Simulation summary

Task: estimate the optB88-vdW result for a neutral Al antisite on the In site (Al_In) (next to 4 As) in monoclinic AlIn3As3Sb in No. 6 (32-atom cell, from the pure elements) (remark: doubtful: it includes the strain energy of another functional's geometry).
Answer: energy of formation -0.86 eV

Task: estimate the HSE06 result for a neutral Zn vacancy (V_Zn) (site 1 of 4) in monoclinic Zn8Pd4Y in No. 12 (26-atom cell, from the pure elements) (remark: doubtful: it includes the strain energy of another functional's geometry).
Answer: energy of formation 0.92 eV

Q: What does PBEsol give for a neutral Pd vacancy (Vac_Pd) in tetragonal Ni6PdV in No. 123 (32-atom cell, from the pure elements)?
A: The energy of formation is 1.54 eV.

Task: estimate the OFR2 result for a neutral interstitial B atom (B_i) in tetragonal AlZn3Zr4 in No. 123 (32-atom cell, from the pure elements) (remark: doubtful: it includes the strain energy of another functional's geometry).
Answer: energy of formation 0.01 eV

Task: estimate the PBEsol result for a neutral Se vacancy (V_Se) in rhombohedral CrCsSe2 in No. 166 (52-atom cell, from the pure elements).
Answer: energy of formation 2.93 eV

Q: What does PBEsol give for a neutral O vacancy in BiNbO4 in I41/a (24-atom cell, from the pure elements)?
A: The energy of formation is 4.86 eV.

Task: estimate the r2SCAN result for a neutral Pd antisite on the Al site (Pd_Al) in tetragonal BiAl2Pd9 in No. 123 (48-atom cell, from the pure elements).
Answer: energy of formation 2.48 eV

Q: What does PBEsol give for a neutral Mg vacancy (V_Mg) in tetragonal Ir5Mo4Mg in No. 123 (40-atom cell, from the pure elements)?
A: The energy of formation is 2.71 eV.

Q: What does r2SCAN give for a neutral Sr vacancy (V_Sr) (8-fold site) in tetragonal Pd4LaSr3 in No. 123 (32-atom cell, from the pure elements)?
A: The energy of formation is 2.29 eV.

Q: What does r2SCAN give for a neutral H vacancy (V_H) (site 2 of 2) in rhombohedral HfTeH2 in No. 160 (64-atom cell, from the pure elements)?
A: The energy of formation is 0.31 eV.

Q: What does PBEsol give for a neutral Al vacancy in Ti3MoAl2 in P-3m1 (54-atom cell, from the pure elements)?
A: The energy of formation is 2.65 eV.

Q: What does r2SCAN give for a neutral N vacancy (V_N) (next to 3 Mo and 3 Ti) in trigonal MoTi2HfN4 in No. 164 (32-atom cell, from the pure elements)?
A: The energy of formation is 3.30 eV.